First-principles data

Q: What does PET-OMat-S (machine-learned potential) give for BaAuZnGa₂ in I-4m2?
A: The bulk modulus is 48 GPa.